First-principles data

## MgZnTi2O6 (space group R3)
HSE06 hybrid DFT results
E_f: -2.81 eV/atom

## Ni12Pr2Si7 (space group P-6)
r2SCAN meta-GGA results
E_f: -0.61 eV/atom

## F48N16S15W (space group Cm)
HSE06+D3 results
net magnetization: 0.00 Bohr magnetons per atom

## Al2N2O3SiSr (space group P2_12_12_1)
HSE06 hybrid DFT results
calculated min. direct gap: 5.29 eV